InGaZnO4 (amorphous), O atom (bonded to 2 In and 2 Ga; 3.03 Å from the defect) at an O vacancy holding two H (charge 0; as two H on metals; the missing O was bonded to 2 In, 1 Ga and 1 Zn; nearest metals Ga at 2.1 Å, In at 2.2 Å, Zn at 2.3 Å, In at 2.5 Å and Zn at 3.2 Å)
functional: r2SCAN
remark: such values missed their lab check; a learned potential made the glass
¹⁷O C_Q: -2.32 MHz
η (EFG): 0.33